Computed values

formula	space group	case	theory	remark	result
bixbyite yttrium sesquioxide	-	O_i-O_i pair, charge-state-specific ground-state geometry	HSE06 hybrid DFT	not checked against measurements	lowest principal value of the elastic dipole (positive if it expands the crystal) (charge -2, Fermi level at the valence band top) 12.7 eV; middle principal value of the elastic dipole (positive if it expands the crystal) (charge -2, Fermi level at the valence band top) 16.6 eV; highest principal value of the elastic dipole (positive if it expands the crystal) (charge -2, Fermi level at the valence band top) 22.1 eV
zinc monoxide	-	V_Zn-Cu_Zn pair, charge-state-specific ground-state geometry	DD-r2SCAN	not checked against measurements	lowest principal value of the elastic dipole (positive if it expands the crystal) (charge 0) 0.5 eV; middle principal value of the elastic dipole (positive if it expands the crystal) (charge 0) 1.7 eV; highest principal value of the elastic dipole (positive if it expands the crystal) (charge 0) 3.5 eV
cassiterite (tin(IV) oxide)	-	Zn_Sn center, charge-state-specific ground-state geometry	r2SCAN meta-GGA	not checked against measurements	lowest principal value of the elastic dipole (positive if it expands the crystal) (charge -2, Fermi level at the valence band top) 1.3 eV; middle principal value of the elastic dipole (positive if it expands the crystal) (charge -2, Fermi level at the valence band top) 1.6 eV; highest principal value of the elastic dipole (positive if it expands the crystal) (charge -2, Fermi level at the valence band top) 5.3 eV
cubic diamond (carbon)	-	Os_C center, charge-state-specific ground-state geometry	r2SCAN meta-GGA	-	lowest principal value of the elastic dipole (positive if it expands the crystal) (charge +1, Fermi level at the valence band top) 37.7 eV; middle principal value of the elastic dipole (positive if it expands the crystal) (charge +1, Fermi level at the valence band top) 37.7 eV; highest principal value of the elastic dipole (positive if it expands the crystal) (charge +1, Fermi level at the valence band top) 44.3 eV
corundum (aluminum(III) oxide)	-	V_O-C_Al pair, charge-state-specific ground-state geometry	r2SCAN meta-GGA	not checked against measurements	lowest principal value of the elastic dipole (positive if it expands the crystal) (charge +1, Fermi level at the valence band top) -6.2 eV; middle principal value of the elastic dipole (positive if it expands the crystal) (charge +1, Fermi level at the valence band top) -3.1 eV; highest principal value of the elastic dipole (positive if it expands the crystal) (charge +1, Fermi level at the valence band top) 14.3 eV
quartz (silicon(IV) oxide)	P3221	V_O-P_Si pair, charge-state-specific ground-state geometry	DD-r2SCAN	depends on the cell's size; not checked against measurements	lowest principal value of the elastic dipole (positive if it expands the crystal) (charge -1, Fermi level at the valence band top) -12.9 eV; middle principal value of the elastic dipole (positive if it expands the crystal) (charge -1, Fermi level at the valence band top) 2.1 eV; highest principal value of the elastic dipole (positive if it expands the crystal) (charge -1, Fermi level at the valence band top) 6.3 eV
rutile germanium(IV) oxide	-	Ru_Ge center, charge-state-specific ground-state geometry	DD-r2SCAN	the supercell may bias an open shell's anisotropy; not checked against measurements	lowest principal value of the elastic dipole (positive if it expands the crystal) (charge 0) 4.2 eV; middle principal value of the elastic dipole (positive if it expands the crystal) (charge 0) 7.6 eV; highest principal value of the elastic dipole (positive if it expands the crystal) (charge 0) 13.1 eV
hexagonal lanthanum sesquioxide	P-3m1	V_La-Hf_La pair, at the energy minimum of the migration path	r2SCAN meta-GGA	a rival form or path lies close; not checked against measurements	lowest principal value of the elastic dipole (positive if it expands the crystal) (charge -2, Fermi level at the valence band top) -5.7 eV; middle principal value of the elastic dipole (positive if it expands the crystal) (charge -2, Fermi level at the valence band top) -1.7 eV; highest principal value of the elastic dipole (positive if it expands the crystal) (charge -2, Fermi level at the valence band top) 2.5 eV